formula & system & method & remark & harmonic wavenumber [cm-1] \\
\hline
Q³ α-cristobalite SiO2(101) surface (4.9 SiOH nm⁻²) & band of the bend of CH bonded to two C (mixed with the C-C stretch of CH bonded to two C; the 3rd highest in wavenumber of 7 such; one mode per cell) at the reacting site after the step O-H* + SiPh(OMe)3 → O-SiPh(OMe)2* + MeOH, simulation cell of 1.6 nm² & DFT (PBEsol) & such values missed their lab check in r2SCAN+rVV10; the product may have lower forms & 1070 \\